First-principles data

r²SCAN predicts that InAsCrO6 [P312] has a density of states N(E) averaged over approximately EF ± 0.4 eV of 0.304 states/eV per atom, a spin polarization ratio near the Fermi energy of 99.72 % and a maximum site-projected spin moment of 2.386 μB.

In the lab, FeTe (P4/nmm) shows an ordered moment of 2 μB (for Fe, approximate value, slight excess Fe, neutron diffraction). r²SCAN predicts that hexagonal FeTe [P63/mmc] has a density of states N(E) averaged over approximately EF ± 0.4 eV of 0.809 states/eV per atom, a spin polarization ratio near the Fermi energy of -37.72 % and a maximum site-projected spin moment of 2.215 μB.

r²SCAN+D3(BJ)-ATM predicts that ordered Hf₁.₅Zr₁.₅PdSi₄ [No. 6] has a density of states N(E) averaged over approximately EF ± 0.4 eV of 0.361 states/eV per atom.

MS2 predicts that a neutral Co-on-Nb antisite in TaNbCo4 [F-43m] (24-atom cell) has a density of states N(E) averaged over approximately EF ± 0.4 eV of 0.914 states/eV per atom, a spin polarization ratio near the Fermi energy of 3.34 %, a total magnetization of the cell of 20.08 μB and a maximum site-projected spin moment of 1.660 μB.

LAK gives magnesium at the zinc position (Mg_{Zn}) in Al₂Zn [No. 164] (under -3% of biaxial strain in the (0001) plane ({111} on the underlying cubic axes), 1 in 9) (remark: doubtful) a density of states N(E) averaged over approximately EF ± 0.4 eV of 0.304 states/eV per atom.

GGA-PBE gives sulfur at the nitrogen position (S_{N}) (next to 5 Nb and 1 Ta) in Nb₂TaN₃ [No. 31] (16.7% S) a density of states N(E) averaged over approximately EF ± 0.4 eV of 0.205 states/eV per atom.

r²SCAN gives a neutral aluminum vacancy (V_{Al}) (site 2 of 2) in Al₃MgB₈ [No. 47] (48-atom cell) a density of states N(E) averaged over approximately EF ± 0.4 eV of 0.101 states/eV per atom.

GGA-PBEsol gives germanium at the lead position (Ge_{Pb}) in Pb₂PtLi₆ [No. 189] (1 in 6) (remark: doubtful) a density of states N(E) averaged over approximately EF ± 0.4 eV of 0.258 states/eV per atom.

r²SCAN predicts that Cd₂LaCa [No. 225] has a density of states N(E) averaged over approximately EF ± 0.4 eV of 0.635 states/eV per atom.

GGA-PBEsol predicts that phosphorus at the oxygen position (P_{O}) in rutile-type RuO₂ (1 in 16) has a density of states N(E) averaged over approximately EF ± 0.4 eV of 0.656 states/eV per atom.

GGA-PBEsol predicts that B2 FeCo [No. 221] (remark: doubtful) has a density of states N(E) averaged over approximately EF ± 0.4 eV of 0.710 states/eV per atom and a spin polarization ratio near the Fermi energy of -54.71 %.

GGA-PBE gives Al₈TaNb₂Ti [No. 8] a density of states N(E) averaged over approximately EF ± 0.4 eV of 0.436 states/eV per atom.